Crystal	Symmetry	Functional	Total energy with respect to the I4/mmm structure [meV/atom]
RuIr3	Pmmm	PET-OMAD-S (machine-learned potential)	3.30